DFT results

Task: estimate the WC result for tetragonal W-Rh-Co compound WRhCo2 (space group P4/mmm, #123).
Answer: net magnetization 0.10 μB/atom

Q: What does WC give for TiNiGe (space group F-43m) (on the lattice of TiNiSb)?
A: The net magnetization is 0.00 μB/atom.

Q: What does SCAN give for B2 GaNi (space group Pm-3m, #221) (on the lattice of NiAl)?
A: The net magnetization is 0.00 μB/atom.

Q: What does DFT (PBEsol) give for tetragonal vanadium zirconium nitride (VZr2N3) (space group I4/mmm, #139) (on the lattice of HfZr2N3)?
A: The net magnetization is 0.24 μB/atom.

Task: estimate the DFT (PBEsol) result for NiAgRh2 (space group I4/mmm).
Answer: net magnetization 0.34 μB/atom

Task: estimate the DFT (PBEsol) result for cubic Fe-Ag compound FeAg3 (space group Pm-3m, #221) (remark: not the ground state).
Answer: net magnetization 0.74 μB/atom

Q: What does DFT (PBEsol) give for NiAl (space group P4/mmm) (on the lattice of TiAl)?
A: The net magnetization is 0.00 μB/atom.

Task: estimate the MS2 result for MoAg2 (space group Immm).
Answer: net magnetization 0.24 μB/atom

Task: estimate the AM05 result for cubic CCdNi3 (space group Pm-3m, #221) (on the lattice of MgCNi3).
Answer: net magnetization 0.00 μB/atom

When unstrained TaCo2Al (phase not stated) is measured, the saturation moment per atom is 0.375 μB (at 4.2 or 5 K).
Task: estimate the DFT (r2SCAN) result for tetragonal Ta-Co-Al compound TaCo2Al (space group P4/mmm, #123) (on the lattice of TaRu2Al).
Answer: net magnetization 0.53 μB/atom

Task: estimate the DFT (PBEsol) result for VO (space group Pm-3m) (on the lattice of NbO).
Answer: net magnetization 0.09 μB/atom

Task: estimate the DFT (PBE) result for CoGa (space group Pm-3m) (on the lattice of RuGa).
Answer: net magnetization 0.13 μB/atom

Q: What does DFT (PBEsol) give for L21 GaHfNi2 (on the lattice of TaNi2Ga)?
A: The net magnetization is 0.00 μB/atom.

Task: estimate the DFT (PBEsol) result for hexagonal Ag-Rh compound Ag3Rh (space group P-6m2, #187) (remark: doubtful).
Answer: net magnetization 0.09 μB/atom

Task: estimate the DFT (LDA) result for Cr3Ge (space group Pm-3n) (on the lattice of Cr3Si).
Answer: net magnetization 0.00 μB/atom

Task: estimate the DFT (r2SCAN) result for tetragonal Ti-Cu compound TiCu (space group P4/mmm, #123) (on the lattice of TiAl) (remark: doubtful).
Answer: net magnetization 0.50 μB/atom

Q: What does DFT (PBEsol) give for cubic magnesium iron fluoride (Mg2FeF6) (space group Fm-3m, #225)?
A: The net magnetization is 0.49 μB/atom.

Task: estimate the PW91 result for TaVCN (space group P3m1) (on the lattice of TaNbCN).
Answer: net magnetization 0.28 μB/atom

Q: What does DFT (r2SCAN) give for ZrV (space group Pm-3m)?
A: The net magnetization is 1.36 μB/atom.

Task: estimate the DFT (LDA) result for hexagonal cesium titanium bromide (CsTiBr3) (space group P63/mmc, #194) (remark: doubtful).
Answer: net magnetization 0.27 μB/atom

Q: What does SCAN give for cubic Zr-Ni-Al compound ZrNi2Al (space group Fm-3m, #225) (on the lattice of ZrNi2Ga)?
A: The net magnetization is 0.00 μB/atom.

Task: estimate the DFT (LDA) result for rhombohedral sodium titanium selenide (NaTiSe2) (space group R-3m, #166).
Answer: net magnetization 0.00 μB/atom

Task: estimate the DFT (PBE) result for cubic Ni-W-Mo-Al compound NiWMoAl (space group F-43m, #216) (on the lattice of TiWMoAl).
Answer: net magnetization 0.00 μB/atom

Q: What does DFT (PBEsol) give for TiFe (space group Pm-3m) (on the lattice of TiRe)?
A: The net magnetization is 0.00 μB/atom.

Task: estimate the DFT (PBEsol) result for VSc (space group Pm-3m) (remark: not the ground state).
Answer: net magnetization 1.66 μB/atom

Task: estimate the DFT (LDA) result for RuRhAgCu (space group F-43m).
Answer: net magnetization 0.00 μB/atom

Q: What does DFT (r2SCAN) give for trigonal indium titanium aluminum phosphide (InTiAlP3) (space group P3m1, #156)?
A: The net magnetization is 0.17 μB/atom.

Task: estimate the DFT (PBE) result for cubic hafnium nickel germanide (HfNiGe) (space group F-43m, #216) (on the lattice of TiNiGe).
Answer: net magnetization 0.00 μB/atom

Q: What does r²SCAN+rVV10 give for hexagonal cesium vanadium bromide (CsVBr3) (space group P63/mmc, #194)?
A: The net magnetization is 0.60 μB/atom.

Q: What does DFT (r2SCAN) give for cubic vanadium hydride (VH2) (space group Fm-3m, #225) (on the lattice of NbH2)?
A: The net magnetization is 0.64 μB/atom.

Q: What does DFT (PBEsol) give for cubic Ta-W-Ti compound TaWTi2 (space group F-43m, #216) (remark: doubtful)?
A: The net magnetization is 0.06 μB/atom.

Task: estimate the DFT (LDA) result for cubic Zr-V compound Zr3V (space group Fm-3m, #225).
Answer: net magnetization 0.32 μB/atom